Simulation summary

Task: estimate the DFT-PBEsol result for Na2BaSrSb2 (space group P-4m2) (on the lattice of Na2BaSrAs2).
Answer: lowest optical phonon at the zone centre (negative if imaginary) 56.50 cm⁻¹

Task: estimate the MACE-MPA-0 (machine-learned potential) result for Sr2Y2O5 (space group C2/m).
Answer: lowest optical phonon at the zone centre (negative if imaginary) 99.74 cm⁻¹

Q: What does DFT-PBEsol give for GeSiO4 (space group Cmmm) (at 9 GPa)?
A: The lowest optical phonon at the zone centre (negative if imaginary) is 157.8 cm⁻¹, the mean lattice thermal conductivity at 300 K is 63.83 W/(m K) and the mean lattice thermal conductivity at 300 K with a single isotope of each element is 67.60 W/(m K).

Task: estimate the HSE06+D3(BJ) result for rhombohedral PtTe (space group R-3m) (biaxially strained by +1.6% in the (0001) plane).
Answer: lowest optical phonon at the zone centre (negative if imaginary) 94.31 cm⁻¹

Task: estimate the PBEsol+D3(BJ) result for Sr3SSe2 (space group Immm).
Answer: lowest optical phonon at the zone centre (negative if imaginary) 88.90 cm⁻¹

Q: What does PET-OMAD-S+D3(BJ) (machine-learned potential) give for SiSSe (space group Ima2) (+2% biaxial strain in the (010) plane) (remark: doubtful: it relaxed to a cell whose proportions differ from the given one's by over 8%)?
A: The lowest optical phonon at the zone centre (negative if imaginary) is 80.37 cm⁻¹.

Task: estimate the DFT-PBEsol result for cubic MgInGa4S8 (space group F-43m) (-1% strain applied along the [111] axis).
Answer: lowest optical phonon at the zone centre (negative if imaginary) 65.33 cm⁻¹

Task: estimate the DFT (r2SCAN) result for Be3CdSe2Te2 (space group R3m).
Answer: lowest optical phonon at the zone centre (negative if imaginary) 39.24 cm⁻¹

Q: What does DFT (r2SCAN) give for Sc6WO12 (space group R-3)?
A: The lowest optical phonon at the zone centre (negative if imaginary) is 135.2 cm⁻¹, the mean electronic relative permittivity is 4.815, the long-wavelength refractive index (mean over directions) is 2.194 and the birefringence (extraordinary less ordinary index) is -0.051.

Task: estimate the MACE-MPA-0 (machine-learned potential) result for tetragonal Na2SrMgBi2 (space group P-4m2).
Answer: lowest optical phonon at the zone centre (negative if imaginary) 40.62 cm⁻¹

Task: estimate the DFT-PBEsol result for rhombohedral MgCu2Te2 (space group R-3m).
Answer: lowest optical phonon at the zone centre (negative if imaginary) 43.07 cm⁻¹

Q: What does GFN1-xTB (tight binding) give for BC8 Si (at a pressure of 8 GPa)?
A: The lowest optical phonon at the zone centre (negative if imaginary) is 125.1 cm⁻¹.